DFT results

r2SCAN+rVV10 gives Ga$_{3}$Co$_{5}$As$_{2}$ (space group R-3m, #166) (NM calculation) a volume of 12 Å³/atom.